Crystal  Space group  Case  Method  Density of states within about 0.4 eV of the Fermi energy [states/eV per atom]
Sr<sub>3</sub>ZrAl<sub>2</sub>O<sub>9</sub>  #164  Sn<sub>Al</sub> defect, 1 in 4  HSE06  0.381